First-principles data

Task: estimate the r²SCAN result for Cs2HfF4Br2 in C2/m (+2% biaxial strain in the (001) plane).
Answer: lattice parameter along the a axis 14.70 Å, b lattice parameter 6.543 Å, lattice constant c 5.418 Å, crystallographic density Dx 4.336 g cm⁻³, avg. NN distance rNN 2.363 Å and shortest F nearest-neighbour distance 1.974 Å

Q: What does r²SCAN give for PbHgTe2 in C2/m?
A: The lattice parameter along the a axis is 14.84 Å, the b lattice parameter is 4.473 Å, the lattice constant c is 7.696 Å, the crystallographic density Dx is 8.735 g cm⁻³, the avg. NN distance rNN is 3.121 Å and the conventional-cell β is 99.29 °.

Task: estimate the r2SCAN+rVV10 result for ScGeSbSe4 in R3m.
Answer: lattice parameter along the a axis 3.901 Å, lattice constant c 39.98 Å, crystallographic density Dx 5.250 g cm⁻³, avg. NN distance rNN 2.687 Å, shortest Sb nearest-neighbour distance 2.741 Å and longest Sb–neighbour distance in the first coordination sphere 3.064 Å

Task: estimate the r²SCAN result for Sc4As2SbSe in P2/m (+3.6% biaxial strain in the (001) plane).
Answer: lattice parameter along the a axis 7.086 Å, b lattice parameter 4.078 Å, lattice constant c 6.722 Å, crystallographic density Dx 4.838 g cm⁻³, avg. NN distance rNN 2.798 Å and shortest As nearest-neighbour distance 2.763 Å